DFT results

[PBEsol] cadmium tin antimonide CdSnSb2 (No. 156), (11-20) slab, film 4.6 angstroms in thickness: mean distance to the closest neighbouring atom = 2.739 Å, separation of the film's two opposite outermost atomic planes = 3.324 Å, minimum atomic pair distance r_min = 2.729 Å
[PBEsol] HfSnSi2O8 (No. 119), point defect Al_Si (site 2 of 2), 1 in every 6 substituted (remark: doubtful): net spin magnetisation per cell = 0.487 μ_B, largest atomic spin magnetic moment = 0.041 μ_B
[PBE+D3(BJ)] 3R-niobium disulfide, two-dimensional crystal, 1 monolayer: cleaving energy = 0.55 J/m2
[RPBE] monoclinic Cr3Se4 (C2/m), (110) surface, 3.5 Å film: magnetization M = 1.43 μ_B/atom
[revPBE] potassium iron arsenide KFe2As2 (No. 139), (101) slab, film 3.6 angstroms in thickness: electronic DOS in a window of about ±0.2 eV centered on the Fermi energy = 0.618 states/eV per atom, spin polarisation near the Fermi level = -74.11 %, largest atomic spin magnetic moment = 2.144 μ_B
[PBE] Al2SbAs (P-4m2), Pb substituting for Al, 1 in 16: substitution energy E_sub = 1.45 eV
[r2SCAN+rVV10] Hf4CN (No. 65): electronic DOS in a window of about ±0.2 eV centered on the Fermi energy = 0.408 states/eV per atom
[SevenNet-0 (machine-learned potential)] copper zinc selenide CuZnSe2 (No. 160), (11-20) slab, film 4.0 angstroms in thickness: surface energy σ = 0.25 J/m2
[HSE06@PBE] ZnWO4 (zinc tungstate) (No. 13), (010) slab, film 11.4 angstroms in thickness: calculated minimum direct band gap = 4.988 eV
[r2SCAN+SOC] LiPt3CdZn3 (P-4m2), neutral Zn vacancy (next to 2 Cd, 2 Li, 6 Pt and 2 Zn), 32-atom cell, from the pure elements (remark: doubtful: it includes the strain energy of another functional's geometry): defect formation enthalpy ΔHf = 1.58 eV
[HSE06] lead tin sulfide PbSnS3, two-dimensional crystal (remark: doubtful): ionization potential = 6.92 eV
[LDA] ferroelectric lithium niobate (No. 161), (11-20) slab, film 7.6 angstroms in thickness: surface energy σ = 1.47 J/m2
[PBE] AlBN2 (No. 8), point defect Cd_Al, Cd doping level: 25%: calculated widest band gap in the vicinity of the Fermi level = 2.155 eV, calculated gap between the highest occupied and lowest unoccupied levels = 0.000 eV
[PBEsol] HfSiO (P4/nmm), (100) surface, 6.5 Å film: surface energy σ = 1.21 J/m2
[PBE] HfAl (P-6m2), (11-20) surface, 10.7 Å film: electronic DOS in a window of about ±0.2 eV centered on the Fermi energy = 0.638 states/eV per atom
[optB88-vdW] Sn2Ge3SiN8 (No. 8), neutral point defect Va_N (site 5 of 6), supercell size: 28 atoms, reference: pure elements (remark: doubtful: it includes the strain energy of another functional's geometry): defect formation enthalpy ΔHf = 1.87 eV
[HSEsol] PbHgSeTe (No. 186), two-dimensional crystal, thickness of 2 layers (remark: doubtful: the step to a band edge, which was taken from another method's bands, may not hold here): ionization potential = 5.89 eV
[r2SCAN] ordered Hf0.6Zr0.4N (No. 71), point defect C_N (site 3 of 3), C doping level: 20%: lattice parameter a = 3.232 Å, unit-cell edge length b = 4.564 Å, unit-cell parameter c = 16.16 Å, ⟨d⟩ from the doped site to its 6 NNs = 2.277 Å, atomic volume change ΔΩ/Ω0 = 1.717 %
[PBE+D3(BJ)] BiSb3Se3Te3 (Pm), neutral Te vacancy (next to 1 Bi and 2 Sb), 40-atom cell, from the pure elements (remark: doubtful): defect formation enthalpy ΔHf = 1.56 eV
[PET-MAD-S 1.6 (machine-learned potential)] anti-NiAs-type niobium nitride, neutral point defect Va_Nb, supercell of 36 atoms, under nitrogen-rich conditions: defect formation enthalpy ΔHf = -0.86 eV
[SCAN] HfZrSeS5, two-dimensional crystal (remark: doubtful): electron affinity χ = 4.72 eV
[MACE-MPA-0 (machine-learned potential)] intermetallic MnCoNi (No. 156): c44 = 75.25 GPa, Hill-averaged Poisson ratio = 0.270, longitudinal wave velocity of the polycrystalline aggregate = 5.460 km s⁻¹, polycrystalline shear wave velocity = 3.064 km s⁻¹, θD from elastic constants = 457.2 K
[vdW-DF-C09] CrB-type niobium monoboride, (001) slab, film 9.5 angstroms in thickness: WF = 3.39 eV; vs experiment: NbB (Cmcm): work function 3.61 eV (298 K)
[r2SCAN] Mn6TeSe5 (No. 155), neutral point defect Va_Se (site 2 of 2), supercell size: 24 atoms, reference: pure elements (remark: doubtful: it includes the strain energy of another functional's geometry): defect formation enthalpy ΔHf = 4.28 eV
[MS2] intermetallic HfFePb (No. 189): calculated energy gap = 0.00 eV
[PBE] nickel palladium silicide Ni3PdSi4 (No. 6): electronic DOS in a window of about ±0.4 eV centered on the Fermi energy = 0.304 states/eV per atom
[rev-vdW-DF2] SnBiSbTe4 (No. 160): bulk modulus B = 33 GPa
[PBE] Sr6GaN5 (P63/mcm), O substituting for N (3-fold site), 1 in 10: substitution energy E_sub = -3.05 eV
[PBEsol] Cd4Zn2S3Se3 (P3m1), I substituting for S (site 2 of 3), 1 in 9: calculated widest band gap in the vicinity of the Fermi level = 0.460 eV, calculated gap between the highest occupied and lowest unoccupied levels = 0.000 eV
[PW91] cobalt hafnium silicide Co2HfSi2 (No. 139), (100) slab, film 3.7 angstroms in thickness: calculated energy gap = 0.00 eV
[PBEsol] intermetallic Ag3Cu3Sn2 (No. 6), point defect Ni_Ag (site 2 of 3), Ni doping level: 8.33%: electronic DOS in a window of about ±0.4 eV centered on the Fermi energy = 0.272 states/eV per atom
[BLYP] aluminum vanadium nitride Al3V3N8 (No. 174), neutral point defect Al_V, calculated in a cell of 28 atoms (remark: doubtful: a reported test of magnetic order or of stability may not show what is said of it): electronic DOS in a window of about ±0.4 eV centered on the Fermi energy = 0.018 states/eV per atom